{"compound": "Cu2Rh3Lu3Mg", "space_group": "Amm2, No. 38", "system": "(001) biaxial strain, ε = +0.8%", "method": "PET-OMat-S (machine-learned potential)", "strain energy E_s [meV per atom]": 1.003, "⟨σ_∥⟩ (tension positive) [GPa]": 1.068}
{"compound": "ordered Cd0.25Hg0.75S", "space_group": "R3m, No. 160", "system": "ε_[1-100] = +2.4%, uniaxial", "method": "DFT-PBEsol", "strain energy E_s [meV per atom]": 2.073, "σ (uniaxial, tension positive) [GPa]": 1.166}